DFT results

According to HSE06 + spin-orbit coupling, Se for Si in plane 1 (site 3, with 6 Ti and 2 Si as neighbours) at a contact of amorphous Ti0.50Si0.50 on Si, sample 11 has an E_seg (bulk → site) of -2.15 eV and a ΔΦBn of -0.041 eV.